{"formula": "gaseous Sb(OMe)3", "case": "name: trimethoxoantimony", "xc": "ωB97M-V without VV10//ωB97X-D3(BJ)", "remark": "not checked against measurements", "electronic contribution to the mean static polarizability [Å³]": 13.2}
{"formula": "gaseous NiMe2", "case": "name: dimethylnickel", "xc": "ωB97M-V without VV10//ωB97X-D3(BJ)", "remark": "not checked against measurements; a ground state's spin is unsure", "electronic contribution to the mean static polarizability [Å³]": 8.66}
{"formula": "gaseous Si2H3", "case": "name: disilenyl radical", "xc": "ωB97M-V without VV10//ωB97X-D3(BJ)", "remark": "not checked against measurements", "electronic contribution to the mean static polarizability [Å³]": 11.1}
{"formula": "gaseous ReO(OH)", "case": "name: hydroxooxorhenium", "xc": "ωB97M-V without VV10//ωB97X-D3(BJ)", "remark": "not checked against measurements", "electronic contribution to the mean static polarizability [Å³]": 7.98}
{"formula": "gaseous SiCpH2", "case": "name: (cyclopentadienyl)dihydridosilicon", "xc": "ωB97M-V without VV10//ωB97X-D3(BJ)", "remark": "not checked against measurements", "electronic contribution to the mean static polarizability [Å³]": 13.5}
{"formula": "gaseous ZrCl3(OCH2CF3)", "case": "name: trichloro(2,2,2-trifluoroethoxo)zirconium", "xc": "ωB97M-V without VV10//ωB97X-D3(BJ)", "remark": "not checked against measurements", "electronic contribution to the mean static polarizability [Å³]": 16.9}
{"formula": "gaseous Nb(NMe2)", "case": "name: (dimethylamido)niobium", "xc": "ωB97M-V without VV10//ωB97X-D3(BJ)", "remark": "not checked against measurements", "electronic contribution to the mean static polarizability [Å³]": 19.4}
{"formula": "gaseous [ZnF2]2", "case": "name: zinc difluoride dimer", "xc": "ωB97M-V without VV10//ωB97X-D3(BJ)", "remark": "not checked against measurements", "electronic contribution to the mean static polarizability [Å³]": 5.99}
{"formula": "gaseous W(CO)2(NH3)", "case": "name: amminedicarbonyltungsten", "xc": "ωB97M-V without VV10//ωB97X-D3(BJ)", "remark": "not checked against measurements", "electronic contribution to the mean static polarizability [Å³]": 15.9}
{"formula": "gaseous Rh(Me-amd)(C2H4)2", "case": "name: (N,N'-dimethylacetamidinato)bis(ethylene)rhodium", "xc": "ωB97M-V without VV10//ωB97X-D3(BJ)", "remark": "not checked against measurements", "electronic contribution to the mean static polarizability [Å³]": 22.5}
{"formula": "gaseous Hf(OMe)4(AsH3)", "case": "name: (arsine)tetramethoxohafnium", "xc": "ωB97M-V without VV10//ωB97X-D3(BJ)", "remark": "not checked against measurements", "electronic contribution to the mean static polarizability [Å³]": 21.7}
{"formula": "gaseous Ru(EtCp)Me(CO)2", "case": "name: dicarbonyl(ethylcyclopentadienyl)(methyl)ruthenium", "xc": "ωB97M-V without VV10//ωB97X-D3(BJ)", "remark": "not checked against measurements", "electronic contribution to the mean static polarizability [Å³]": 22.6}
{"formula": "gaseous La(SiH3)Cl2", "case": "name: dichloro(silyl)lanthanum", "xc": "ωB97M-V without VV10//ωB97X-D3(BJ)", "remark": "not checked against measurements", "electronic contribution to the mean static polarizability [Å³]": 17.0}
{"formula": "gaseous RuMeF2", "case": "name: difluoro(methyl)ruthenium", "xc": "ωB97M-V without VV10//ωB97X-D3(BJ)", "remark": "not checked against measurements", "electronic contribution to the mean static polarizability [Å³]": 7.38}
{"formula": "gaseous CoCp(CO)(PH3)", "case": "name: carbonyl(cyclopentadienyl)(phosphine)cobalt", "xc": "ωB97M-V without VV10//ωB97X-D3(BJ)", "remark": "not checked against measurements", "electronic contribution to the mean static polarizability [Å³]": 18.0}
{"formula": "gaseous RuMeF", "case": "name: fluoro(methyl)ruthenium", "xc": "ωB97M-V without VV10//ωB97X-D3(BJ)", "remark": "not checked against measurements", "electronic contribution to the mean static polarizability [Å³]": 7.54}